Calculated properties

Q: What does HSE06 hybrid DFT give for monoclinic RuFeSe₄ (space group P2/m)?
A: The theoretical bandgap is 1.42 eV.

Q: What does PET-MAD-S 1.6 (machine-learned potential) give for In2GaBi3 (space group Imm2)?
A: The volume is 36.2 Å^3/atom.